## tetragonal gallium arsenide (P4₂/mnm), (001) in-plane biaxial strain of +1.2%
Tersoff (force field) results
lowest optical phonon at the zone centre (negative if imaginary): 30.66 cm⁻¹